DFT results

Compound  Symmetry  Theory  Remark  Alloy formation enthalpy from the C2/m parent compounds Ba4Mg2P3Cl3 and Sr4Mg2P3Cl3 [meV atom⁻¹]
BaSr3Mg2P3Cl3  Cm  PBE  doubtful: it includes the strain energy of another functional's geometry  -9.263